DFT results

## gaseous Sn(MeCp)2, name: bis(methylcyclopentadienyl)tin
ωB97X-D3(BJ) results
shortest Sn–C bond length (central atom to ligand): 2.537 Å
largest Sn–C separation between centre and ligand: 2.858 Å
MeCp-Sn-MeCp angle: 145 degrees